{"formula": "ordered Zr₀.₅Ti₀.₅S₂", "sg": "P3̄m1", "case": "+2% biaxial strain parallel to (0001)", "xc": "PBE+D3(BJ)", "lowest zone-centre optic mode frequency (negative when imaginary) [1/cm]": 35.41}
{"formula": "YGa₂AlN₄", "sg": "P4̄2m", "xc": "DFT-PBEsol", "lowest zone-centre optic mode frequency (negative when imaginary) [1/cm]": 165.4}
{"formula": "GaAl₂N₃", "sg": "Cmc2₁", "case": "-2.4% biaxial strain parallel to (001)", "xc": "DFT-PBEsol", "lowest zone-centre optic mode frequency (negative when imaginary) [1/cm]": 132.0, "average ε_∞": 4.896}
{"formula": "PtCo₅Al₂", "sg": "R3̄m", "xc": "EAM (force field)", "lowest zone-centre optic mode frequency (negative when imaginary) [1/cm]": 90.19}
{"formula": "Mg2HgS2Se", "sg": "P3m1", "xc": "DFT-PBEsol", "lowest zone-centre optic mode frequency (negative when imaginary) [1/cm]": 31.47}
{"formula": "BaBrI", "sg": "F4̄3m", "case": "in the unit cell of BaClI", "xc": "PBE+D3", "lowest zone-centre optic mode frequency (negative when imaginary) [1/cm]": 87.47}
{"formula": "rock-salt gallium mononitride", "sg": "Fm3̄m", "case": "-1.5% biaxial strain parallel to (001)", "xc": "GFN1-xTB (tight binding)", "lowest zone-centre optic mode frequency (negative when imaginary) [1/cm]": -67.68}
{"formula": "rhombohedral tungsten(IV) sulfide", "case": "-3% biaxial strain parallel to (0001)", "xc": "PBE+D3(BJ)", "lowest zone-centre optic mode frequency (negative when imaginary) [1/cm]": 301.0}
{"formula": "SbNbS4", "sg": "Cmmm", "xc": "PET-OMAD-S (machine-learned potential)", "lowest zone-centre optic mode frequency (negative when imaginary) [1/cm]": -124.4}
{"formula": "half-Heusler YNiBi", "sg": "F4̄3m", "xc": "revPBE", "lowest zone-centre optic mode frequency (negative when imaginary) [1/cm]": 147.8}
{"formula": "AlGaSnO5", "sg": "P2/m", "xc": "SevenNet-l3i5 (machine-learned potential)", "lowest zone-centre optic mode frequency (negative when imaginary) [1/cm]": 66.30}
{"formula": "Fe₇CoPdNi₅", "sg": "P4mm", "xc": "MACE-MPA-0 (machine-learned potential)", "lowest zone-centre optic mode frequency (negative when imaginary) [1/cm]": 43.81}
{"formula": "In₃AlSb₂As₂", "sg": "C2", "xc": "PET-OMAD-S (machine-learned potential)", "lowest zone-centre optic mode frequency (negative when imaginary) [1/cm]": 45.02}
{"formula": "YBi₂Pb", "sg": "P4/mmm", "xc": "DFT-PBEsol", "lowest zone-centre optic mode frequency (negative when imaginary) [1/cm]": 51.05}
{"formula": "MnFeNi₆", "sg": "P4/mmm", "xc": "SevenNet-l3i5 (machine-learned potential)", "lowest zone-centre optic mode frequency (negative when imaginary) [1/cm]": 126.6}
{"formula": "ZrMoN₂", "sg": "P6̄m2", "case": "+0.5% biaxial strain parallel to (0001)", "xc": "vdW-DF-cx", "lowest zone-centre optic mode frequency (negative when imaginary) [1/cm]": 132.5}
{"formula": "BaAuInAs2", "sg": "P3m1", "case": "-1.5% uniaxial strain along [0001]", "xc": "DFT-PBEsol", "lowest zone-centre optic mode frequency (negative when imaginary) [1/cm]": 38.56}
{"formula": "HfPtS₂Se₂", "sg": "Pm", "xc": "PET-OMat-S+D3(BJ) (machine-learned potential)", "lowest zone-centre optic mode frequency (negative when imaginary) [1/cm]": 64.35}
{"formula": "CaCl2", "sg": "Fm-3m", "case": "+2.25% shear strain between [110] and [001]", "xc": "DFT-PBEsol", "lowest zone-centre optic mode frequency (negative when imaginary) [1/cm]": 151.1, "average ε_∞": 3.223}
{"formula": "WTeCrMoS₁₂", "sg": "P4", "xc": "PET-OMAD-S (machine-learned potential)", "lowest zone-centre optic mode frequency (negative when imaginary) [1/cm]": -52.75}
{"formula": "Ag3Cu2NiSn2", "sg": "Amm2", "xc": "PET-OMat-S (machine-learned potential)", "lowest zone-centre optic mode frequency (negative when imaginary) [1/cm]": 43.15}
{"formula": "InGa₃Se₃S", "sg": "P3m1", "case": "under uniaxial strain of +1% in the [0001] direction", "xc": "PBE+D3(BJ)", "lowest zone-centre optic mode frequency (negative when imaginary) [1/cm]": 17.24}
{"formula": "ZrNbC2", "sg": "P-6m2", "xc": "DFT-PBE", "lowest zone-centre optic mode frequency (negative when imaginary) [1/cm]": 89.31}
{"formula": "MgCd₂ZnS₄", "sg": "P3m1", "case": "under uniaxial strain of -1.2% in the [112̄0] direction", "xc": "DFT-PBEsol", "lowest zone-centre optic mode frequency (negative when imaginary) [1/cm]": 33.95, "average ε_∞": 5.599, "zero-frequency electronic refractive index (directional average)": 2.366}